DFT results

1. FNZr [#216]: HSE06 hybrid DFT theoretical band gap 4.69 eV
2. ordered GaSe0.5S0.5 [#156], two-dimensional (2D) nanosheet, 4-layer slab: HSE06 hybrid DFT E_vac − E_CBM 3.56 eV